DFT results

GaN, defect pair of a N vacancy and a Mn atom occupying a Ga lattice site, charge -1, spin 2, about C1 symmetry, nucleus: Mn with 3 N at 2.10 to 2.14 Å, part of the defect and with the most spin / r2SCAN on HSE06 geometries (remark: not checked against measurements; may be spin-contaminated) / C_Q(⁵⁵Mn) -34.5 MHz